Computed values

crystal, symmetry, case, theory, remark, result
amorphous In-Ga-Zn oxide (In:Ga:Zn = 4:2:3), -, "O atom (bonded to 2 In and 2 Ga; to 1 In and 2 Ga without the defect; 3.38 Å from the defect) at an O vacancy (charge 0; the missing O was bonded to 2 In and 1 Zn; nearest metals In at 1.8 Å, Zn at 2.0 Å, In at 2.1 Å, In at 3.5 Å and Ga at 3.5 Å)", HSE06 on r2SCAN geometries, such values missed their lab check; a learned potential made the glass, ¹⁷O quadrupolar coupling constant C_Q 3.13 MHz
InAlP2, "P-4m2, #115", point defect Cl_{P}, DD-RSH-CAM, -, charge-state transition level (0/2+) referenced to the VBM 1.33 eV; charge-state transition level (0/2+) under the CBM 1.05 eV
"In-Ga-Zn oxide (amorphous, 1:3:6 metal atomic ratio)", -, "O atom (bonded to 1 In, 1 Ga and 1 Zn at 1.80 to 2.20 Å), defect-free, quenched sample 8", r2SCAN, such values missed their lab check; a learned potential made the glass, ¹⁷O quadrupolar coupling constant C_Q 3.27 MHz; η (EFG) 0.75
gas-phase dissociative ionization e⁻ + Cu(nacnac)(SMe2) → Cu(nacnac) + Me2S⁺ + 2 e⁻, -, "nacnac: N,N'-dimethyl-2,4-pentanediiminato", PBE0-D3(BJ)//ωB97X-D3(BJ), not checked against measurements, thermodynamic threshold (T = 0 K) 9.46 eV